Q: What does r²SCAN give for half-Heusler zirconium nickel stannide(210) (NM calculation)?
A: The surface energy γ is 2.1 J m⁻².

Task: estimate the r²SCAN+rVV10 result for SnSb₃S₃Br₅(001) (space group P1, No. 1).
Answer: surface energy γ 0.2 J m⁻²

Task: estimate the r²SCAN result for Ca₂BiSbO₆(0001) (space group R3, No. 146) (remark: may be polar).
Answer: surface energy γ 1.0 J m⁻²

Q: What does r²SCAN give for perovskite lanthanum tungsten nitride(10-10)?
A: The surface energy γ is 1.5 J m⁻².

Q: What does PBEsol give for Mg₃Sc₄O₉(001) (space group C2/m, No. 12)?
A: The surface energy γ is 1.1 J m⁻².

Q: What does r²SCAN give for Ta₃W₅Mo₄(10-1) (space group C2/m, No. 12)?
A: The surface energy γ is 3.5 J m⁻².

Task: estimate the r²SCAN result for the (120) surface of ZnSiP2 (space group Pna21).
Answer: surface energy γ 0.9 J m⁻²

Task: estimate the r²SCAN+rVV10 result for cadmium metaarsenate(0001) (space group P-31m, No. 162).
Answer: surface energy γ 1.2 J m⁻²

Q: What does PBEsol give for the (210) surface of ScHfOs2 (space group Fm-3m)?
A: The surface energy γ is 2.9 J m⁻².

Q: What does r²SCAN give for PdCuSb₂(10-12) (space group P-3m1, No. 164)?
A: The surface energy γ is 0.7 J m⁻².

Q: What does r²SCAN+rVV10 give for CdIn₂GeP₄(010) (space group Pmn2₁, No. 31)?
A: The surface energy γ is 0.8 J m⁻².

Task: estimate the r²SCAN result for Sc₂Zr₂Tl₄C₃(0001) (space group P-3m1, No. 164).
Answer: surface energy γ 0.2 J m⁻²

Task: estimate the r²SCAN result for Sr₂CaAlO₄F(201) (space group P4/mbm, No. 127).
Answer: surface energy γ 1.1 J m⁻²

Task: estimate the r²SCAN+rVV10 result for a (201)-oriented surface of (CO₂)(SO₂F₂) (space group Cmm2, No. 35).
Answer: surface energy γ 0.1 J m⁻²

Task: estimate the r²SCAN+rVV10 result for Sc₂Pt₂SnTe(201) (space group P-4m2, No. 115) (remark: may be polar).
Answer: surface energy γ 1.5 J m⁻²

Task: estimate the r²SCAN result for MgPtSi(301) (space group Pnma, No. 62).
Answer: surface energy γ 1.2 J m⁻²

Task: estimate the r²SCAN result for the (10-10) surface of ZnMoN2 (space group P63mc).
Answer: surface energy γ 2.0 J m⁻²

Task: estimate the r²SCAN result for half-Heusler ZrIrAs(110) (space group F-43m, No. 216).
Answer: surface energy γ 1.8 J m⁻²

Task: estimate the r²SCAN result for the (001) surface of FeRh6B3 (space group Cm).
Answer: surface energy γ 2.2 J m⁻²

Q: What does r²SCAN give for the (010) surface of Mn3Os2Si (space group Immm)?
A: The surface energy γ is 2.4 J m⁻².

Q: What does r²SCAN give for the (211) surface of ZrZnAl2 (space group P4/mmm)?
A: The surface energy γ is 1.8 J m⁻².

Q: What does r²SCAN give for BeGa₂SiN₄(102) (space group I-42m, No. 121)?
A: The surface energy γ is 2.3 J m⁻².

Q: What does r²SCAN give for KAu₃Ga₄(001) (space group P4/mmm, No. 123)?
A: The surface energy γ is 0.5 J m⁻².

Q: What does r²SCAN give for the (0001) surface of Ta2CSe (space group P-3m1)?
A: The surface energy γ is 0.0 J m⁻².